At the EAM (force field) level, a (110)-oriented surface of W4Ta5 (I4/mmm) (thickness t = 6.8 Å) shows an E_surf of 2.15 J/m^2.
At the r²SCAN level, a neutral Ga vacancy (site 1 of 3) in Y2ZnGa3 (P3m1) (24-atom cell, from the pure elements) shows an E_form of 1.51 eV.